According to r2SCAN+rVV10, a surface Ge atom (bonded to Si and 3 Ge; 1.5 Å below the surface's top heavy atom; one of 3 alike) of buckled-dimer Si0.5Ge0.5(100)p(2×2) surface without adsorbates (remark: one random arrangement of the alloy) has a r(Ge-Si) of 2.36 angstrom, a shortest Ge–Ge bond of 2.47 angstrom and a length of the longest germanium–germanium bond of 2.52 angstrom.